Simulation summary

scalar-relativistic r2SCAN predicts that an isolated pair of neutral B and Ar atoms (lowest electronic state found, classical scattering by the repulsive part of the potential, by centre-of-mass energy) (remark: not checked against measurements) has a cross section for momentum transfer at an energy of 100 eV of 2.07 Å², a cross section for momentum transfer at an energy of 300 eV of 1.02 Å², a cross section for momentum transfer at an energy of 1000 eV of 0.393 Å² and a cross section for momentum transfer at an energy of 3000 eV of 0.144 Å².
HSE gives polar orthorhombic (Pca21) ZrO2 with Dy on 6.25% of the cation sites and compensating vacancies on 1.56% of the O sites (stress-free, one quasi-random Zr30Dy2O63 cell) an average clamped static dielectric constant of 25.1, an ε11^S (static, a = long axis) of 21.0, a clamped static relative permittivity along b of 26.4 and a polar-axis (c) static dielectric constant, strain-clamped of 28.0.
r²SCAN gives cubic AlAs (aluminium arsenide) (No. 216) (under uniaxial tension along [110], all other stress components relaxed) an effective elastic modulus of the slowest sound wave at tensile strain ε = 22.5% of 6.3 GPa.
B3LYP-D4/C-PCM with 12 explicit outer waters predicts that [Hg(NH3)(OH)(H2O)2]+ (solvent: water) (disphenoidal, singlet) has a mean coordination bond length ⟨Hg–NH3⟩ of 2.085 Å, an average Hg–O(hydroxide) bond length of 2.028 Å, a mean Hg–O(water) bond distance of 2.763 Å, a no. of H-bonds donated to outer H₂O of 8 and a number of H-bonds accepted from outer-shell waters of 4.
optB88-vdW//rev-vdW-DF2 gives CH2OH adspecies on the Al termination of RuAl(100) (remark: the same calculation in rev-vdW-DF2 missed its lab check) a formation energy relative to CH4(g), H2O(g) and H2(g) of 0.42 eV.
rev-vdW-DF2 gives Nb_W in freestanding 1L WSe2 (2H phase, biaxial strain ε = +2%) (remark: a carrier spreads over the cell; not checked against measurements) a neutral formation energy with elemental references body-centred cubic niobium and tungsten of -0.91 eV.
LAK on r2SCAN geometries predicts that an O atom (bonded to 2 In, 1 Ga and 1 Zn; 3.31 Å from the defect) at an O vacancy (charge 0; the missing O was bonded to 1 In and 2 Ga; nearest metals Ga at 1.6 Å, Ga at 1.6 Å, In at 2.7 Å, Ga at 3.2 Å and Zn at 3.3 Å) in amorphous 2:1:2 indium-gallium-zinc oxide (remark: such values missed their lab check; a learned potential made the glass) has a C_Q(¹⁷O) of -2.74 MHz.
transition-state theory on r2SCAN+rVV10 gives the reaction HfCp(NMe2)3 → C11H22HfN3* + H* (by C-H scission; HfCp(NMe2)3 = (cyclopentadienyl)tris(dimethylamido)hafnium) at a full inhibitor layer of butylphosphonic acid (bound by BuPO3H2 → PC4H10O3* + ½ H2; 5.7 per nm²), less one molecule per cell, on Ru (0001), bare (supercell area 1.57 nm², p_gas = 10 Pa) (remark: not checked against measurements; from a constrained structure, not a true saddle; the reference layer relaxed to a lower form; with estimated vibrations) a log₁₀ of the Arrhenius prefactor for the surface reaction starting from the adsorbed state, in s⁻¹, at 250 °C of 8.4 and a common logarithm of the forward reaction rate coefficient (per second, from the adsorbed state) at 250 °C of -35.9.